Computed values

- isolated neutral Sr–Nb atom pair, lowest electronic state located, positive if the negative end points away from Nb: scalar-relativistic r²SCAN permanent dipole moment (PDM) at R = 0.3 Å -1.12 D, permanent dipole moment (PDM) at R = 0.35 Å -1.47 D, permanent dipole moment (PDM) at R = 0.4 Å 2.39 D, permanent dipole moment (PDM) at R = 0.45 Å 0.00 D, permanent dipole moment (PDM) at R = 0.5 Å -0.32 D, permanent dipole moment (PDM) at R = 0.6 Å -0.88 D
- gaseous RhH(CO)4, name: tetracarbonylhydridorhodium: ωB97M-V without VV10//ωB97X-D3(BJ) electric dipole moment 0.75 D